DFT results

With RPBE ΔSCF on r2SCAN+rVV10 geometries, we obtain for a surface Ta atom (bonded to 10 Ta, and to 2 F of the adsorbate; 0.3 Å above the adsorbate-free surface's top heavy atom; one of 2 alike) beside reacted MoF6 (split into F4Mo (on Ta) and 2 × F (on Ta)) on bare Ta(110) slab (at a coverage of 0.81/nm²) (remark: its lab check passed, but had no case like this; other products may be lower) a Ta 4f7/2 core-level binding energy (CLBE, Fermi-level reference, aligned to one measured peak) of 22.72 eV and a Ta 4f7/2 binding energy shift relative to the substrate peak of 1.15 eV.